First-principles data

crystal	space group	system	functional	remark	relaxation volume (charge 0) [Å³]	slope of the formation energy with tensile biaxial strain in the (001) plane (charge 0) [meV/%]	slope of the formation energy with tensile strain under uniaxial stress along [100] (charge 0, minimum over orientations) [meV/%]	slope of the formation energy with tensile strain under uniaxial stress along [100] (charge 0, maximum over orientations) [meV/%]
wurtzite gallium(III) nitride	P6_3mc, No. 186	complex of scandium substituting for gallium and a native nitrogen interstitial (Sc_Ga–N_i), most stable geometry for each charge state	r²SCAN	not checked against measurements	16.0	-382	-165	-59